Simulation summary

## BiLiBa (P6_3/mmc, hexagonal)
DFT-LDA results
reciprocal of the direction-averaged inverse hole effective mass: 0.135 m_e